{"formula": "monoclinic Ba₂CPNBr₂", "sg": "Cm", "xc": "LDA", "conduction-band effective mass [mₑ]": 1.71}
{"formula": "monoclinic K₂SrZn₂Se₃S", "sg": "Cm", "xc": "PBEsol", "conduction-band effective mass [mₑ]": 0.24}
{"formula": "cubic Li₃TaO₄", "sg": "I4̄3m", "xc": "HSE06", "conduction-band effective mass [mₑ]": 1.23}
{"formula": "rhombohedral SrUO₄", "xc": "rMS-RPBEl", "remark": "doubtful", "conduction-band effective mass [mₑ]": 4.33}